Simulation summary

| Compound | System | Method | Remark | Result |
|---|---|---|---|---|
| Hf$_{0.5}$Zr$_{0.5}$O$_{2}$ in the polar orthorhombic Pca2_1 phase | (111) film at 0% biaxial strain, one quasi-random Hf16Zr16O64 cell, uniform polarization reversal with oxygen crossing the cation planes, through Pbcm | r²SCAN+rVV10 | - | saddle-point volume per cation site 32.88 Å^3; computed band gap (at the transition state) 4.67 eV |
| In- and Nb-codoped o-ZrO$_{2}$ (Pca2₁), In at 6.25% and Nb at 6.25% of the cation sublattice | stress-free, one quasi-random Zr28In2Nb2O64 cell, uniform polarization reversal with the polar and spacer layers swapping roles | r²SCAN+rVV10 | another path to the same state is lower | saddle-point volume per cation site 36.24 Å^3; computed band gap (at the transition state) 4.05 eV |
| calcium-doped ZrO$_{2}$ in the polar Pca2_1 phase, Ca on 3.12% of cation sites with compensating V_O on 1.56% of O sites | (111) film at +1% biaxial strain, one quasi-random Zr31CaO63 cell | r²SCAN+rVV10 | - | crystal volume per cation-sublattice site 34.45 Å^3; mean anion polar displacement (fluorite reference) 0.265 Å; mean in-plane stress (tensile positive) 3.3 GPa |
| Al-doped wurtzite Ga$_{0.75}$Sc$_{0.25}$N with Al on 25% of cation sites | stress-free, one quasi-random Ga24Sc12Al12N48 cell, uniform polarization reversal through the layered hexagonal structure | r²SCAN+rVV10 | - | saddle-point volume per cation site 22.41 Å^3; transition-state c/a ratio 1.306; computed band gap (at the transition state) 2.39 eV |
| ZrO$_{2}$ in the polar orthorhombic (Pca2₁) phase with anion-site N (3.12%) and compensating vacancies on 1.56% of the O sites | stress-free, Zr32O61N2 cell, uniform polarization reversal through the tetragonal structure | r²SCAN+rVV10 | - | saddle-point volume per cation site 33.99 Å^3; computed band gap (at the transition state) 3.77 eV |
| B-doped wurtzite AlN with B on 8.33% of cation sites | (0001) film at 0% biaxial strain, one quasi-random Al44B4N48 cell, lowest unconstrained path found for polarization reversal in 48 formula units | r²SCAN+rVV10 | - | saddle-point volume per cation site 20.25 Å^3; transition-state c/a ratio 1.630; computed band gap (at the transition state) 4.52 eV |
| Al,Ge-codoped polar orthorhombic (Pca2_1) Hf$_{0.5}$Zr$_{0.5}$O$_{2}$ with Al on 12.5% and Ge on 6.25% of the cation sites and compensating vacancies on 3.12% of the O sites | stress-free, one quasi-random Hf13Zr13Al4Ge2O62 cell, uniform polarization reversal with the polar and spacer layers swapping roles | r²SCAN+rVV10 | the polar phase is strongly distorted; the band's highest image may be no saddle; another path to the same state is lower | saddle-point volume per cation site 33.70 Å^3; computed band gap (at the transition state) 4.33 eV |
| gallium-doped Hf$_{0.5}$Zr$_{0.5}$O$_{2}$ in the polar Pca2_1 phase, Ga on 6.25% of cation sites with compensating V_O on 1.56% of O sites | (001) film at +2% biaxial strain, one quasi-random Hf15Zr15Ga2O63 cell, uniform polarization reversal through the tetragonal structure | r²SCAN+rVV10 | the tetragonal structure is distorted | saddle-point volume per cation site 34.47 Å^3; computed band gap (at the transition state) 3.92 eV |
| polar orthorhombic (Pca21) ZrO2 with Si on 6.25% of the cation sites | (111) film at 0% biaxial strain, one quasi-random Zr30Si2O64 cell, uniform polarization reversal with oxygen crossing the cation planes, through Pbcm | r²SCAN+rVV10 | - | saddle-point volume per cation site 33.37 Å^3; computed band gap (at the transition state) 4.35 eV |
| wurtzite Al0.67Sc0.33N with compensating vacancies on 2.08% of the cation sites and compensating vacancies on 2.08% of the N sites | stress-free, one quasi-random Al31Sc16N47 cell, uniform polarization reversal through the layered hexagonal structure | r²SCAN+rVV10 | - | saddle-point volume per cation site 22.08 Å^3; transition-state c/a ratio 1.289; computed band gap (at the transition state) 1.40 eV |
| zinc-doped Hf$_{0.5}$Zr$_{0.5}$O$_{2}$ in the polar Pca2_1 phase, Zn on 3.12% of cation sites with compensating V_O on 1.56% of O sites | (001) film at -2% biaxial strain, one quasi-random Zr16Hf15ZnO63 cell | r²SCAN+rVV10 | - | crystal volume per cation-sublattice site 32.62 Å^3; mean anion polar displacement (fluorite reference) 0.289 Å; mean in-plane stress (tensile positive) -9.6 GPa |
| antipolar orthorhombic Pbca HfO$_{2}$ with a strontium cation fraction of 3.12% and a compensating oxygen-vacancy concentration of 1.56% of O sites | clamped to the polar phase's (001) plane at -3% biaxial strain, in its own lowest orientation, one quasi-random Hf31SrO63 cell | r²SCAN+rVV10 | - | crystal volume per cation-sublattice site 32.73 Å^3; mean in-plane stress (tensile positive) -4.2 GPa |
| erbium-doped Hf$_{0.5}$Zr$_{0.5}$O$_{2}$ in the polar Pca2_1 phase, Er on 6.25% of cation sites with compensating V_O on 1.56% of O sites | stress-free, one quasi-random Hf15Zr15Er2O63 cell | r²SCAN+rVV10 | - | crystal volume per cation-sublattice site 33.83 Å^3; mean anion polar displacement (fluorite reference) 0.273 Å |
| layered hexagonal (held flat) AlN with Gd on 41.7% of the cation sites | stress-free, one quasi-random Al28Gd20N48 cell | r²SCAN+rVV10 | - | crystal volume per cation-sublattice site 26.61 Å^3; axial ratio c/a 1.314 |
| polar orthorhombic (Pca21) Hf0.5Zr0.5O2 with N on 3.12% of the anion sites and compensating vacancies on 1.56% of the O sites | stress-free, one quasi-random Hf16Zr16O61N2 cell, uniform polarization reversal with oxygen crossing the cation planes, through Pbcm | r²SCAN+rVV10 | - | saddle-point volume per cation site 32.96 Å^3; computed band gap (at the transition state) 3.13 eV |
| Ca+Si co-substituted GaN in the zinc blende structure (cation site fractions: Ca 4.17%, Si 4.17%) | stress-free, one quasi-random Ga44Ca2Si2N48 cell | r²SCAN+rVV10 | - | crystal volume per cation-sublattice site 22.85 Å^3 |